First-principles data

W3Mo5 [C2/m], neutral Mo-on-W antisite (next to 4 Mo and 4 W), 32-atom cell, Mo-rich | GGA-PBEsol | E_form: -0.03 eV
ScInN₂ [R-3m, No. 166], neutral Sc vacancy, 28-atom cell, from the pure elements | SevenNet-l3i5 (machine-learned potential) | E_form: 5.94 eV
rock-salt InN, neutral B in an interstitial position, 32-atom cell, In-rich | SevenNet-0 (machine-learned potential) | E_form: 1.91 eV
InGa₃Te₂Se₂ [P3m1, No. 156], neutral Te vacancy (next to 3 Ga), 32-atom cell, from the pure elements | r2SCAN+D3(BJ) | E_form: 2.83 eV